First-principles data

[DFT (LDA)] MgGeO₂ (P4mm): hole mass (harmonic mean over directions) = 1.623 m_e
[r2SCAN+rVV10] GeBiSb3S7 (P3m1): hole mass (harmonic mean over directions) = 0.383 m_e
[DFT-PBE] ordered Sn₀.₅Si₀.₅O₂ (I4̄), in the unit cell of GeSiO₄ (remark: doubtful): hole mass (harmonic mean over directions) = 3.485 m_e
[DFT (LDA)] Cd₇SeSTe₅ (Cm): hole mass (harmonic mean over directions) = 0.119 m_e